Task: estimate the r2SCAN result for Ti3Co3GaGe2 (space group P-62m).
Answer: density ρ 7.16 g/cc, energy relative to competing phases 30 meV per atom, cohesive energy Ec 4.85 eV per atom and DOS at EF 0.20 per eV per atom

Measurements on Bi2O3 (P21/c) find a cohesive energy of 1735.6 kJ/mol (298 K, standard enthalpy of atomisation). Measurements on Bi2O3 (α (bismite), P21/c) find a density of 9.371 g/cm³ (X-ray).
Q: What does r2SCAN give for Bi2O3 (space group P31)?
A: The density ρ is 8.91 g/cc and the cohesive energy Ec is 3.82 eV per atom.

Task: estimate the r2SCAN result for MgCuZn3 (space group R-3m).
Answer: density ρ 6.39 g/cc and cohesive energy Ec 2.10 eV per atom

Q: What does PBEsol give for LaTh3Cr8Si8 (space group P4/mmm)?
A: The density ρ is 7.24 g/cc, the energy relative to competing phases is 97 meV per atom and the DOS at EF is 0.46 per eV per atom.

Task: estimate the r2SCAN result for Sr5VSb4 (space group P-6m2).
Answer: density ρ 4.54 g/cc, energy relative to competing phases 289 meV per atom, cohesive energy Ec 3.22 eV per atom and DOS at EF 0.33 per eV per atom

Q: What does r2SCAN give for ZrSn2O6 (space group P-31m)?
A: The density ρ is 6.41 g/cc, the energy relative to competing phases is 99 meV per atom and the cohesive energy Ec is 5.64 eV per atom.

Task: estimate the r2SCAN result for RhSi3 (space group Cmce).
Answer: density ρ 5.13 g/cc, cohesive energy Ec 5.10 eV per atom and DOS at EF 0.306 per eV per atom

Task: estimate the r2SCAN+U result for Ca2VO4 (space group Cmce).
Answer: density ρ 3.90 g/cc and energy relative to competing phases 12 meV per atom

Task: estimate the r2SCAN result for NaAlTe2 (space group Pmc21).
Answer: density ρ 3.66 g/cc, energy relative to competing phases 35 meV per atom and cohesive energy Ec 3.10 eV per atom

Q: What does r2SCAN+U give for ilmenite-type NiMnO3?
A: The density ρ is 5.67 g/cc.

Task: estimate the r2SCAN result for Cu2RuWO6 (space group P1).
Answer: density ρ 7.72 g/cc, energy relative to competing phases 76 meV per atom, cohesive energy Ec 5.27 eV per atom and DOS at EF 0.21 per eV per atom

Task: estimate the r2SCAN+rVV10 result for PtSn3O5 (space group Cm).
Answer: density ρ 8.97 g/cc, energy relative to competing phases 51 meV per atom, cohesive energy Ec 5.08 eV per atom and DOS at EF 0.08 per eV per atom

Q: What does r2SCAN give for FeGa2Sn (space group P4/mmm)?
A: The density ρ is 7.15 g/cc, the energy relative to competing phases is 135 meV per atom, the cohesive energy Ec is 3.35 eV per atom and the DOS at EF is 0.44 per eV per atom.

Measurements on Fe2O3 (haematite, R-3c) find a density of 5.2 g/cm³.
Q: What does r2SCAN+U give for Fe2O3 (space group I41/amd)?
A: The density ρ is 4.71 g/cc and the energy relative to competing phases is 98 meV per atom.

Task: estimate the r2SCAN+U result for CaMg3VO5 (space group R3m).
Answer: density ρ 3.95 g/cc and energy relative to competing phases 57 meV per atom

Q: What does r2SCAN+rVV10 give for MgMn3Te4 (space group P4/nmm)?
A: The density ρ is 5.18 g/cc, the energy relative to competing phases is 22 meV per atom and the cohesive energy Ec is 3.44 eV per atom.

Experimentally, MnFe2O4 (Fd-3m) has a density of 4.99 g/cm³ (polycrystal, X-ray density).
Q: What does r2SCAN+U+rVV10 give for manganous ferrite (MnFe2O4) (space group R3m)?
A: The density ρ is 4.76 g/cc and the energy relative to competing phases is 107 meV per atom.

Task: estimate the r2SCAN result for MgTaO3 (space group Pbca).
Answer: density ρ 7.65 g/cc, energy relative to competing phases 38 meV per atom and cohesive energy Ec 6.59 eV per atom

Q: What does r2SCAN give for Ti3Si (space group Pm-3n)?
A: The density ρ is 4.58 g/cc, the energy relative to competing phases is 81 meV per atom, the cohesive energy Ec is 5.13 eV per atom and the DOS at EF is 1.12 per eV per atom.

Task: estimate the r2SCAN+rVV10 result for Ag3ZrNbS5 (space group P3).
Answer: density ρ 5.51 g/cc, energy relative to competing phases 42 meV per atom, cohesive energy Ec 4.68 eV per atom and DOS at EF 0.12 per eV per atom

Q: What does r2SCAN+rVV10 give for RuSF2 (space group P21)?
A: The density ρ is 4.88 g/cc and the cohesive energy Ec is 4.33 eV per atom.

Q: What does r2SCAN+rVV10 give for PtTiTe2 (space group P3m1)?
A: The density ρ is 7.95 g/cc and the cohesive energy Ec is 4.77 eV per atom.

Q: What does r2SCAN give for NaLiNb2O4 (space group P-3m1)?
A: The density ρ is 5.69 g/cc, the energy relative to competing phases is 3 meV per atom and the cohesive energy Ec is 5.89 eV per atom.

Q: What does r2SCAN give for PdInF5 (space group C2221)?
A: The density ρ is 5.32 g/cc, the energy relative to competing phases is 13 meV per atom and the cohesive energy Ec is 3.75 eV per atom.

Q: What does r2SCAN give for WBO4 (space group I41/amd)?
A: The density ρ is 8.09 g/cc, the energy relative to competing phases is 108 meV per atom and the cohesive energy Ec is 6.49 eV per atom.

Q: What does r2SCAN give for Co3Rh4ZnAl4 (space group P4/mmm)?
A: The density ρ is 8.32 g/cc, the energy relative to competing phases is 40 meV per atom, the cohesive energy Ec is 5.06 eV per atom and the DOS at EF is 0.43 per eV per atom.

Q: What does r2SCAN give for V2Ni3Si (space group P63/mmc)?
A: The density ρ is 7.26 g/cc, the energy relative to competing phases is -10 meV per atom, the cohesive energy Ec is 5.09 eV per atom and the DOS at EF is 0.46 per eV per atom.

Q: What does r2SCAN+rVV10 give for NiCu4P2 (space group Ibam)?
A: The density ρ is 7.52 g/cc, the energy relative to competing phases is 58 meV per atom, the cohesive energy Ec is 4.21 eV per atom and the DOS at EF is 0.31 per eV per atom.

Task: estimate the r2SCAN result for Ca3C3Se (space group P-6m2).
Answer: density ρ 2.94 g/cc, energy relative to competing phases 95 meV per atom and cohesive energy Ec 5.29 eV per atom

Q: What does r2SCAN give for TaMoMn4 (space group P63mc) (without spin polarization)?
A: The density ρ is 11.01 g/cc, the cohesive energy Ec is 4.25 eV per atom and the DOS at EF is 1.391 per eV per atom.

Task: estimate the r2SCAN+rVV10 result for Y2ZnAs2Se (space group P63mc).
Answer: density ρ 5.45 g/cc, energy relative to competing phases 20 meV per atom and cohesive energy Ec 4.68 eV per atom

Task: estimate the r2SCAN+rVV10 result for ErYO2(SeO4) (space group Cc).
Answer: density ρ 6.62 g/cc and energy relative to competing phases 0 meV per atom